According to DFT-r2SCAN, AlBe$_3$O$_7$PbSc (space group Cmc2$_1$, orthorhombic) has a computed E$_{gap}$ of 4.33 eV.
At the BEEF-vdW against the same mixture relaxed again level, In$_5$N$_3$Ni$_{10}$Pd$_5$ (space group P4/mmm, tetragonal) (compare: mixture) shows a formation energy from competing phases (BEEF-vdW) of 63 meV atom⁻¹.
According to DFT-r2SCAN, HgMgO$_6$Si$_2$ (space group C2/c, monoclinic) has a rigidity modulus of 56 GPa and a modulus of elasticity in tension of 143 GPa.
At the DFT-r2SCAN level, MgNb$_2$O$_4$ (space group Cc, monoclinic) shows a total magnetic moment per atom of 0.00 μ_B/atom.
According to DFT-PBEsol, Co$_2$GaLu$_2$ (space group Immm, orthorhombic) has an E$_f$ of -0.47 eV/atom.
According to DFT-r2SCAN, B$_8$CsF$_{32}$LiMg$_3$ (space group P$\bar{3}$, trigonal) has a total magnetic moment per atom of 0.00 μ_B/atom.
According to DFT-r2SCAN, an isolated O solute atom in C$_4$Hf$_2$Sc$_3$Ti (space group P$\bar{3}$m1, trigonal) has a C-site substitutional solution enthalpy of O of -6.89 eV, a C-site substitutional solution enthalpy of O at solute saturation of -0.04 eV and a ΔV per O-for-C substitution of -3.7 Å^3.
According to DFT-r2SCAN, a neutral N vacancy defect in Hf$_3$N$_4$ (space group Pnma, orthorhombic) (N-rich limit) has a defect formation enthalpy ΔH$_f$ of 3.14 eV.